Computed values

We ran optB88-vdW on hexagonal Sb2Te (P-3m1) and found that its near-Fermi-level density of states (DOS, window half-width ≈ 0.4 eV) is 0.162 states/eV per atom.
We ran HSE06 on the (112̄0) facet of CsGeSbBr₆ (P312) (7.2 Å thick) and found that its conduction band minimum below the vacuum level is 3.18 eV.
When the (110) surface of ScAu (Pm-3m) (14.2 Å film) is calculated with r²SCAN+SOC, the workfunction is 3.70 eV.
When a neutral H interstitial in CsCdN3O6 (R3) (33-atom cell) is calculated with r2SCAN, the theoretical energy of the lowest unoccupied state relative to the highest occupied state is 1.069 eV.